Calculated properties

Within r2SCAN+D3(BJ)-ATM, Rb<sub>2</sub>GeF<sub>2</sub>Cl<sub>4</sub> (space group I4/mmm, #139) (remark: doubtful) is found to have a hole mass (harmonic mean over directions) of 1.352 m_e.